Simulation summary

When MgTe (F-43m, no. 216) (pressure: 3 GPa) is calculated with PBE, the enthalpy relative to the wurtzite phase is 0.780 meV atom⁻¹.
When AlN (F-43m) (at 3 GPa) is calculated with PBE, the enthalpy relative to the wurtzite phase is 21.94 meV atom⁻¹.